First-principles data

With DFT-r2SCAN, we obtain for the (001) surface of NbNi2 in I4/mmm (3.9 Å film) a surface formation energy of 2.64 J m-2.
Calculations on the point defect Nb_Zr in ZrSnSe4 in Pmn21 (1 in 4) with r2SCAN+D3(BJ) yield an a-axis lattice constant of 3.767 Å, a lattice constant b of 6.701 Å, a c of 12.39 Å, a mean distance between the dopant and its 6 nearest neighbours of 2.623 Å and a change in average atomic volume of -0.865 %.
Calculations on the point defect V_Ba (q = 0) (site 1 of 3) in Ba3Mn2CoO9 in R3m (30-atom cell) with DFT-r2SCAN (remark: doubtful: the average over energy may be far from the value at the Fermi level itself, and can even change the other way) yield a DOS within ~0.4 eV of E_F of 0.300 states/eV per atom and a degree of spin polarisation around E_F of -66.16 %.
With DFT-r2SCAN, we obtain for the Hf2Sb(001) surface in I4/mmm (9.4 Å film) an electron work function of 4.15 eV.
With DFT-HSE06, we obtain for a neutral Pt vacancy in Ba2IrPtGe in P4/nmm (30-atom cell, from the pure elements) (remark: doubtful: it includes the strain energy of another functional's geometry) a formation enthalpy of 1.14 eV.
With DFT-PBEsol, we obtain for the point defect Fe_Cu in copper aluminate (CuAl2O4) in Fd-3m (1 in 4) an a-axis lattice constant of 8.093 Å, a mean distance between the dopant and its 4 nearest neighbours of 1.900 Å and a change in average atomic volume of 0.527 %.
Calculations on NaCrSe2 in R3m with r2SCAN+rVV10 yield a maximum local spin moment of 3.086 Bohr magnetons. In experiments on NaCrSe2 (R-3m), the ordered moment is 2.3 μB (for Cr, neutron diffraction).
With DFT-PBEsol, we obtain for the point defect Hg_Cd (site 1 of 3) in Cd6ZnS7 in F222 (1 in 12) a substitution energy E_sub of 0.90 eV.
With BEEF-vdW, we obtain for the Nb8Ni(100) surface in I4/mmm (14.3 Å film) a calculated electronic band gap of 0.00 eV.
With MS-PBEl, we obtain for the point defect V_Ba (q = 0) (site 2 of 2) in Ba3Sc2TaO9 in P-3m1 (30-atom cell, from the pure elements) (remark: doubtful: it includes the strain energy of another functional's geometry) a formation enthalpy of 9.07 eV.
With r2SCAN+SOC, we obtain for the Sc3AsS2(10-10) surface in P-3m1 (6.4 Å film) a surface formation energy of 1.32 J m-2.
With DFT (LDA), we obtain for the point defect Co_Cu in NiCu2Sn4 in R-3m (1 in 8) a DOS within ~0.4 eV of E_F of 0.440 states/eV per atom.
Calculations on the (110) surface of InSn2Sb in I-42d (9.3 Å film) with DFT-PBEsol yield a DOS within ~0.2 eV of E_F of 0.230 states/eV per atom.
Calculations on the InGa2P3(100) surface in C2 (11.8 Å film) with DFT-r2SCAN yield an E_vac − E_VBM of 5.41 eV.
Calculations on WMo3S2Te6 in Pm with HSE06+D3(BJ) yield a DOS within ~0.4 eV of E_F of 0.191 states/eV per atom.
With DFT-PBEsol, we obtain for Pb2CdS3 in Immm (remark: without LO-TO splitting) a highest optical phonon frequency at Γ of 235 cm^-1.
With DFT-HSE06, we obtain for the point defect Bi_Mo (q = 0) (5-fold site) in CuBiMo2O8 in P1 (36-atom cell, from the pure elements) a formation enthalpy of 3.63 eV.
With r2SCAN+SOC, we obtain for the point defect Sb_As (q = 0) in Ga2Al2AsSb3 in Pmm2 (32-atom cell, from the pure elements) (remark: doubtful: it includes the strain energy of another functional's geometry) a formation enthalpy of 0.49 eV.
With DFT-HSE06, we obtain for the point defect La_i (q = 0) in Ba4La3YTe8 in R-3m (32-atom cell, from the pure elements) (remark: doubtful: it includes the strain energy of another functional's geometry) a formation enthalpy of 2.88 eV.
With SCAN, we obtain for a 2D form of Si2Te2I in P-1 (4 layers) an E_vac − E_VBM of 5.06 eV.
Calculations on Cl substituting for S (site 2 of 2) in Cd4S3Se in C2/m (1 in 12) with DFT-HSE06 yield a calculated width of the largest electronic gap close to E_F of 0.772 eV and a calculated HOMO-LUMO energy gap ΔE_HL of 0.000 eV.
Calculations on the point defect As_Al (q = 0) (next to 2 As and 2 Sb) in InAl3As2Sb2 in P-4m2 (32-atom cell, from the pure elements) with PET-MAD-S 1.6 (machine-learned potential) yield a formation enthalpy of 1.79 eV.
With DFT-r2SCAN, we obtain for Sc2Zn3In3 in Pmmm a DOS within ~0.4 eV of E_F of 0.448 states/eV per atom.
Calculations on the Ca3Cu2O5(010) surface in Immm (7.6 Å film) with DFT-HSE06 yield a calculated electronic band gap of 0.36 eV.
With DFT-HSE06, we obtain for the point defect Sb_Se (next to 1 Cu) in CsLa2CuSe4 in Cmcm (1 in 16) a substitution energy E_sub of 3.25 eV.
Calculations on the point defect Se_i (q = 0) in cesium hexachloroselenate (Cs2SeCl6) in Fm-3m (36-atom cell) with DFT-HSE06 (remark: doubtful) yield a total magnetization of the cell of 0.254 Bohr magnetons and a maximum local spin moment of 0.052 Bohr magnetons.
With DFT-HSE06, we obtain for Mn3GaVSe8 in R3m a maximum local spin moment of 4.096 Bohr magnetons.
With DFT-PBEsol, we obtain for Pd9NiSn2 in P4/mmm (remark: not the ground state; doubtful) a DOS within ~0.4 eV of E_F of 1.065 states/eV per atom.
Calculations on the Ta2WGe3Si3(001) surface in C2 (19.8 Å film) with OFR2 yield an electron work function of 4.17 eV.
With DFT-HSE06, we obtain for the YHOSe(100) surface in P21/m (15.4 Å film) a conduction band minimum below the vacuum level of 2.57 eV.
With OFR2, we obtain for Co substituting for Au (6-fold site) in Au2BrI in Cmme (1 in 16) a total magnetization of the cell of 1.999 Bohr magnetons and a maximum local spin moment of 1.903 Bohr magnetons.
Calculations on Sr2MnTeO6 in I4/m with DFT-PBEsol (remark: not the ground state; without LO-TO splitting) yield a highest optical phonon frequency at Γ of 575 cm^-1.